Formula  Symmetry  Case  Method  Remark  Result
InBa2P2  Cmc2_1, No. 36  biaxial ε∥ = +0.5%, (001) plane  SevenNet-0 (machine-learned potential)  doubtful: it relaxed to a cell whose proportions differ from the given one's by over 8%  energy relative to the unstrained structure 0.298 meV atom⁻¹; mean in-plane stress (negative in compression) 0.275 GPa
Cu3Ag  P4/nmm, No. 129  -  TM  doubtful: it includes the strain energy of another functional's geometry  E_f 0.1 eV/atom
C3H6N8O  P2_1/c, No. 14  at 2 gigapascals  OFR2  -  calculated minimum direct band gap 3.079 eV
SrTe3  P-42_1m, No. 113  -  GGA-PBEsol  -  electron effective mass 0.17 m0